Computed values

Crystal; Symmetry; Case; Functional; Result
Sn3Ge5 (tin germanide); #25; Bi_Sn (site 1 of 3), 1 in 12; DFT-HSE06; density of states within about 0.4 eV of the Fermi level 0.155 states/eV per atom
RuPd3Si3Ge; #6; -; PET-MAD-S 1.6 (machine-learned potential); formation energy -0.49 eV per atom
kutnohorite CaMnC2O6; -; Bi_Mn, 1 in 4; LDA+U; "net spin moment of the cell 16 μB; largest spin moment on one atom 4.685 μB"
TlCdF2Cl; #99; Br_Cl, 25% Br; r²SCAN+rVV10; "lattice constant a 4.416 Å; lattice constant c 5.408 Å; mean distance from the doped site to its nearest neighbour 2.637 Å; change in volume per atom 1.946 %"